* 4H-silicon carbide, interstitial Pt diffusion, path: the lowest for long-range travel within one plane, charge +2: PBEsol (remark: a rival form or path lies close; not checked against measurements) lowest eigenvalue of the saddle-point elastic dipole tensor relative to the orientation-averaged ground state (positive for lattice expansion) -11.0 eV, ΔP2 (ΔP1 ≤ ΔP2 ≤ ΔP3), principal values of the saddle-point elastic dipole minus the orientation-averaged ground-state dipole, positive = expansive 2.6 eV, maximum eigenvalue of the elastic dipole difference P_saddle − ⟨Pgs⟩, with ⟨ ⟩ the average over orientations (positive = expansive) 7.6 eV